Calculated properties

r²SCAN predicts that RbNb2O4 (Cmm2) has a maximum local magnetic moment of 0.13 μ_B, a volume magnetization μ_0M of 0.05 T, a magnitude of the spin polarization at the Fermi level of 67 % and a magnetic energy difference ΔE = E_other − E_FM (lowest-energy other order) of 12 meV per magnetic atom.